formula; symmetry; method; result
Sr5Ge3F; I4/mcm; r²SCAN; "bulk resistivity times mean free path along the axis where the product is largest 108 ×10⁻¹⁶ Ω m²; transport spin polarisation -79 %"
Bi2(O2)F6; P21/c; r²SCAN; "Vzz at the Bi nucleus -21.9 ×10²¹ V/m²; Bi-site field-gradient asymmetry parameter 0.21; magnitude of the Bi quadrupole coupling constant 224 MHz; max. NQR freq. (Bi) 37.2 MHz; Vzz at the O nucleus 14.1 ×10²¹ V/m²; O-site field-gradient asymmetry parameter 0.03"
gadolinium osmium silicide GdOs2Si2; I4/mmm; r²SCAN; K0 171 GPa
AgAsBr4; C2/c; r2SCAN+rVV10; "Vzz at the Ag nucleus 5.06 ×10²¹ V/m²; Ag-site field-gradient asymmetry parameter 0.23; Vzz at the As nucleus -5.04 ×10²¹ V/m²; As-site field-gradient asymmetry parameter 0.49; magnitude of the As quadrupole coupling constant 37.9 MHz; max. NQR freq. (As) 19.7 MHz"